Simulation summary

[r2SCAN+rVV10] a parallel bilayer of InSe with its upper layer shifted 5/12 of the cell's long diagonal from AbbA AbbA stacking, under a vertical pressure of 2 GPa, sites lettered from the bottom, anions in capitals, AbbA BccB is at 1/3 (remark: not checked against measurements): energy (enthalpy) relative to AbbA BccB stacking = 22.61 meV per unit cell, interlayer spacing d (between the facing atomic planes) = 2.889 Å, dipole potential step (upper vacuum relative to lower vacuum) = -2.2 mV